r2SCAN gives Zr2PtNiGe2 [R3m] a hole effective mass mh* harmonically averaged over directions of 0.614 m_e.